Calculated properties

H2O adsorbed on the Ru(0001) surface | optB88-vdW//rev-vdW-DF2 (remark: the same calculation in rev-vdW-DF2 missed its lab check) | adsorption energy, with more negative values meaning stronger binding -0.61 eV
interstitial H near the interface of SiO2 on 4H-SiC(1-100), 0.9 Å into the amorphous SiO2 from interface 1, bonded to 1 O at charge +1, bonded to 1 O at charge -1 | DFT-HSE06 (remark: one site in one model; the H stays a proton, with its electrons on the stack's own atoms; this method missed its lab check) | Fermi level above the 4H-SiC VBM at which charge states +1 and -1 have equal formation energy 1.69 eV | E_CBM − ε(+1/-1) in 4H-SiC 1.45 eV | E_t − E_v (+1/-1), a-SiO2 3.86 eV | E_CBM(a-SiO2) − ε(+1/-1) 3.62 eV
CHCCC(a) → CHC(a) + C2(a) at the Al-terminated Al3Ta(110) surface | harmonic transition-state theory on RPBE//rev-vdW-DF2 | log₁₀ of the forward rate constant k_f (s⁻¹) at 200 °C -6.1 | log₁₀ of the forward rate constant k_f (s⁻¹) at 300 °C -2.8 | log₁₀ of the forward rate constant k_f (s⁻¹) at 400 °C -0.4 | log10 k_b (s⁻¹ per site, unit coverages) at 300 °C 0.5
reaction cyclo[C(CH2CH3)CH2CH2CHCH]* → EtCpH* + H* on Ni-terminated δ-Ni2Si(100) (axes b < a < c), EtCpH: 1-ethylcyclopentadiene | harmonic transition-state theory on optB88-vdW//rev-vdW-DF2 (remark: the same calculation in rev-vdW-DF2 missed its lab check on barriers) | log₁₀ of the forward rate constant k_f (s⁻¹) at 200 °C 10.3 | log₁₀ of the forward rate constant k_f (s⁻¹) at 300 °C 10.7 | log₁₀ of the forward rate constant k_f (s⁻¹) at 400 °C 11.0 | log10 k_b (s⁻¹ per site, unit coverages) at 300 °C 8.1
IGZO [P2/m, no. 10], sulfur dopant on an oxygen site, Ga and Zn ordered in rows, charge +3, spin 1/2, on the O site with 3 In and 1 Zn at a mean 2.12 Å, about C1 symmetry, nucleus: Zn with 3 O at 1.85 to 1.99 Å and 1 S at 2.37 Å, 2.37 Å from the atom with the most spin | r2SCAN on HSE06 geometries (remark: this charge is never the stable one; the isotropic part lacks core polarization) | a_iso(⁶⁷Zn) -5.41 MHz | Zn-67 anisotropic HFCC A_dip (A∥ = A_iso + 2A_dip) 3.36 MHz
reactant complex of the gas-phase ligand exchange Pt(acac)2 + AlCl3 → Pt(acac)Cl + Al(acac)Cl2, singlet; acac: acetylacetonate | PBE0-D3(BJ)//ωB97X-D3(BJ) (remark: not checked against measurements) | relative enthalpy ΔH at 298 K (isolated reactants taken as zero) -120.1 kJ mol⁻¹
indium gallium oxide (amorphous, 1 In per 1 Ga), O atom (bonded to 2 In and 1 Ga at 1.90 to 2.12 Å), no defects, quench #1 | LAK on r2SCAN geometries (remark: such values missed their lab check; a learned potential made the glass) | ¹⁷O QCC (C_Q) 4.13 MHz
180°-twisted SnS2 bilayer with AbC AcB stacking, 1 GPa pressure applied perpendicular to the layers, first letter is the lowest site, anion sites in capitals | rev-vdW-DF2 (remark: not checked against measurements; sensitive to the choice of valence shells) | interlayer distance between facing atomic planes 2.775 angstrom
Mo(N(CH3)2)4 adsorbed on Mo(110) precovered with 3.4 C2H5 per nm², surface cell area 1.75 nm² | optB88-vdW//rev-vdW-DF2 (remark: the same calculation in rev-vdW-DF2 missed its lab check on clean surfaces) | adsorption energy, with more negative values meaning stronger binding -2.62 eV
Sb single atom + V_S(top) in free-standing 1H-WS2 monolayer, at its adsorption site for approach from above, sheet supercell of 80 atoms | r2SCAN+rVV10 | ε_HOMO relative to E_vac on the atom's side -5.76 eV | LUMO energy referenced to vacuum at the atom-bearing face -5.48 eV
wurtzite Al0.75Sc0.25N with La on 8.33% of the cation sites, stress-free, one quasi-random Al32Sc12La4N48 cell | DFT-PBEsol (remark: not checked against measurements) | a-axis lattice constant 3.297 angstrom | cell parameter c 5.075 angstrom
monoclinic hafnia [P21/c, no. 14], nickel dopant on a hafnium site, charge +1, spin 1/2, about C1 symmetry, nucleus: Hf with 7 O at 2.03 to 2.40 Å, 2.4 Å from the atom with the most spin | PBEsol on HSE06 geometries (remark: hardly checked against measurements for such a metal; a lower, rearranged state exists; the ground state is unsure; the isotropic part lacks core polarization) | Hf-177 isotropic HFCC -9.32 MHz | dipolar ¹⁷⁷Hf hyperfine coupling constant T (A∥ = a_iso + 2T) -0.32 MHz
gaseous MoH2F, name: fluorodihydridomolybdenum | ωB97M-V without VV10//ωB97X-D3(BJ) | molecular dipole moment 2.12 D
Cu2O(100) surface bearing 5.6 bridging OH groups per nm², representing the native oxide of copper, reaction O-H* + HfCl4 → O-HfCl3* + HCl, 1.43 nm² supercell | optB88-vdW//r2SCAN+rVV10 (remark: not checked against measurements) | ΔE, separated reactants → adsorbed products -0.71 eV | reaction energy to the fully separated products, referenced to the separated reactants -0.71 eV | E_des of the gaseous product 0.01 eV
AlCpI2 adsorbed on Al/Co-terminated CoAl(110) | detailed balance with unit sticking on RPBE//rev-vdW-DF2 (remark: the same calculation in rev-vdW-DF2 missed its lab check on binding energies; a bond is so stretched that an adsorbate may be little more than its pieces; close to its periodic image, so may depend on the cell's size) | log10 k_des (s⁻¹) at 200 °C -2.1 | log10 k_des (s⁻¹) at 300 °C 1.7 | log10 k_des (s⁻¹) at 400 °C 4.3
gas-phase reaction HfCl3(NHEt) → HfCl3(NH2) + C2H4 | ωB97M(2)//PBE0-D3(BJ) (remark: not checked against measurements) | ΔH_rxn at 298 K 76.9 kJ mol⁻¹
Sb filling a single Rh vacancy 3.3 Å beneath the MnP-type RhSi(011) surface with Si termination, b < a < c setting | RPBE on rescaled rev-vdW-DF2 geometries (remark: the same calculation in rev-vdW-DF2 missed its lab check on pure metals; a whole plane shifted sideways, so it may depend on the slab's size; metastable, as a structure with a displaced host atom lies lower) | E_form(Sb_Rh) with respect to SbH3(g) − 3/2 H2(g) and solid Rh 2.44 eV
Lu-Pb compound LuPb3 [Pm-3m, no. 221], r²SCAN geometry | r2SCAN with spin–orbit coupling + Boltzmann transport with a constant mean free path (remark: the same calculation in r2SCAN missed its lab check) | weak-field ordinary Hall coefficient at 295 K 9.14 ×10⁻¹⁰ m³/C
WCl6 precursor or reactant on an unpassivated monoclinic ZrO2(-111) surface, coverage 0.75 per nm², reacted: split into WCl5 (on O and Zr) and Cl (on Zr), 1 W-Cl bond opened | r2SCAN+rVV10 (remark: not checked against measurements; other products may be lower) | energy of reactive adsorption from the gas phase, negative for exothermic adsorption -3.48 eV
a-Al2O3 with a surface OH coverage of 7.2 per nm², reaction [C2H5O]* + Mo(CO)6 → [C2H5O]Mo(CO)5* + CO at a full inhibitor layer of ethanol (bound by EtOH + OH* → C2H5O* + H2O; 5.4 per nm²), supercell area 1.11 nm², p_gas = 10 Pa | transition-state theory on ωB97M-V//r2SCAN+rVV10 (remark: not checked against measurements; one patch of a glass that a learned potential made; the slab has a lower form; with estimated vibrations) | log₁₀ of the net reaction rate per surface site (s⁻¹) at 150 °C, side reactions ignored -12.3 | log₁₀ of the net reaction rate per surface site (s⁻¹) at 250 °C, side reactions ignored -10.0 | log₁₀ of the net reaction rate per surface site (s⁻¹) at 350 °C, side reactions ignored -8.4
amorphous In-Ga-Zn oxide (In:Ga:Zn = 3:1:1), O atom (neighbours Ga at 1.82 Å (which has 5 O), Zn at 1.93 Å (4 O), In at 2.11 Å (5 O); 2.78 Å from the defect) at an O vacancy (charge +2; the missing O was bonded to 2 In and 1 Zn; nearest metals In at 2.6 Å, In at 2.6 Å, Zn at 2.9 Å, Ga at 3.1 Å and In at 3.5 Å), 1 eV broadening, energy scale calibrated to ZnO's measured peak | r2SCAN with a full core hole (remark: such values missed their lab check; a learned potential made the glass; includes a lasting rearrangement of the glass) | oxygen K-edge XAS onset (0.25 Mb cross-section threshold) 531.47 eV | center of mass of the O K-edge XAS spectrum between 528 and 548 eV 538.86 eV | energy of the 1st of 3 peaks in the oxygen K-edge X-ray absorption spectrum 534.2 eV | O K-edge absorption peak energy (2nd of 3 peaks) 537.1 eV | O K-edge XAS peak energy E_peak (3rd of 3) 543.9 eV
α-cristobalite SiO2(101) with 4.9 single silanols per nm², etch step (*O)SiF3 + HBr(g) → *OH + SiBrF3(g) (HBr breaking the last Si-O back bond; once the site has reacted with 2 HF), 1.63 nm² cell | transition-state theory on HSE06-D3(BJ)//r2SCAN+rVV10 with a CCSD(T) cluster correction (remark: r2SCAN+rVV10 missed its lab check on barriers; a higher saddle may lie on the way; the saddle covers only a later part of the step) | log10(r/s⁻¹) for barrier crossing per vacant site from the gas at 1 Torr and 25 °C -19.2 | log10(r/s⁻¹) for barrier crossing per vacant site from the gas at 1 Torr and 250 °C -10.2 | log10(r/s⁻¹) for barrier crossing per vacant site from the gas at 1 Torr and 600 °C -5.3 | log10 of the barrier-crossing rate constant in s⁻¹ from the path's initial state at 25 °C -10.5
SrPd2Si2 [I4/mmm], r2SCAN structure | DFT-PBEsol | ⟨v_F⟩ 6.22 ×10⁵ m/s
aqueous-phase [In(SO3)(H2O)5]+, pentagonal bipyramidal, singlet, ligand bound by 2 O; ligand, in any protonation state: sulfite | B3LYP-D4/C-PCM with no outer waters | bond length r(O-H) at the H bearing the most positive charge 0.973 angstrom | zero-point energy 355.1 kJ mol⁻¹ | co-ordination number of the indium centre 7
polar Pca2_1 Hf0.5Zr0.5O2(001) slab between the (110) faces of two tungsten electrodes shorted together, 8 cation layers thick, ordered alloy, bcc W strained to match the film, abrupt interfaces, single domain, polarization relative to cubic fluorite, 1/2 extra F per outermost cation at the top interface, P pointing toward that interface | TASK on r2SCAN+rVV10 geometries (remark: the same calculation in HSE06 missed its lab check) | Φ_n (P pointing away from the interface) 2.05 eV | n-type SBH (polarization into the interface) 2.36 eV | p-type SBH (polarization away from the interface) 3.32 eV | E_F − E_V at the interface that the polarisation points towards 3.01 eV
gaseous As(OH)3, name: trihydroxyarsine | PBE0-D3(BJ)//ωB97X-D3(BJ) (remark: not checked against measurements) | first vertical ionization energy 10.54 eV | adiabatic ionisation energy 9.65 eV | EA (adiabatic, anion made up of loosely associated fragments) 0.41 eV | anion VDE (anion is a weakly bound complex of fragments) 1.61 eV
diamond cubic silicon [Fd-3m, no. 227], complex formed by substitutional nitrogen and substitutional tin, charge 0, spin 1/2, about C3v symmetry, nucleus: Si with 4 Si at 2.35 to 2.36 Å, 7.78 Å from the atom with the most spin, mean of 3 alike | r2SCAN on HSE06 geometries | local spin population from Voronoi analysis 0.007 electrons
hexagonal titanium diboride | RPBE//rev-vdW-DF2 (remark: not checked against measurements) | Δ_fG at T = 200 °C within the harmonic approximation -1.017 eV per atom | Δ_fG at T = 300 °C within the harmonic approximation -1.012 eV per atom | Δ_fG at T = 400 °C within the harmonic approximation -1.007 eV per atom
YAl3N4 (yttrium aluminum nitride) [Cm, no. 8], boron interstitial defect, ordered alloy | DD-RSH-CAM (remark: a lower state may be missing; a charge may not be stable; this method missed its lab check) | (0/1+) CTL above the VBM 3.66 eV | (0/1+) CTL below the CBM 0.61 eV | (1-/0) CTL above the VBM 3.70 eV | (1-/0) CTL below the CBM 0.57 eV
4H-SiC, Mn dopant on a C site, 4H structure, Mn relaxed from the quasi-cubic C site to an interstitial-like position next to the vacancy, defect charge +2, 3 unpaired spins, no electron-phonon scattering, defect density 1e20 cm^-3, orientationally averaged | PBEsol (partly with r2SCAN force constants) + T-matrix and Boltzmann transport (remark: the same calculation in r2SCAN missed its lab check on dopants that give free carriers; the defect's scattering is probably a little low; leaves out scattering by the defect's spin or reorientation; from a small supercell, whose images affect the defect strongly) | lattice thermal conductivity at 300 K with defect scattering from force-constant changes only 143 W m⁻¹ K⁻¹
Ta(NH3)I2_ad on N-term. ε-TaN(10-11) | RPBE//rev-vdW-DF2 (remark: the same calculation in rev-vdW-DF2 missed its lab check; some starts fell apart, so it may be short-lived) | energy of formation from Ta(s), HI(g), NH3(g) and H2(g) -3.81 eV
a-In2O3, O atom (bonded to 4 In; 3.89 Å from the defect) at an O vacancy (charge +2; the missing O was bonded to 3 In; nearest metals In at 2.5 Å, In at 2.7 Å, In at 2.8 Å, In at 2.9 Å and In at 3.6 Å) | DFT-r2SCAN (remark: such values missed their lab check; a learned potential made the glass; the sign means little, as η is near 1) | ¹⁷O QCC (C_Q) -1.68 MHz | EFG asymmetry parameter η 0.95